{"formula": "monoclinic MgZn5O6", "sg": "Pm", "case": "neutral F interstitial, 24-atom supercell, referenced to the pure elements", "xc": "SCAN+rVV10", "remark": "doubtful: it includes the strain energy of another functional's geometry", "defect formation enthalpy ΔHf [eV]": -0.4}
{"formula": "HfZrTiS6", "case": "Cl incorporated on the S sublattice (next to 2 Hf and 1 Zr) in a sheet, Cl doping level: 5.56%", "xc": "DFT (PBEsol)", "total magnetic moment per cell [Bohr magnetons]": 1, "largest local magnetic moment (spin contribution) [Bohr magnetons]": 0.190}